| Compound | Case | Method | Remark | Zinc-67 quadrupolar coupling C_Q [MHz] |
|---|---|---|---|---|
| a-InGaZnO4 (low density, 5.24 g/cc) | Zn atom (bonded to 4 O; 3.76 Å from the defect) at interstitial H (charge +1; as a hydroxyl; nearest metals Ga at 2.3 Å, Zn at 2.6 Å, Zn at 2.8 Å, Ga at 3.3 Å and In at 3.5 Å) | LAK on r2SCAN geometries | such values missed their lab check; a learned potential made the glass | -20.7 |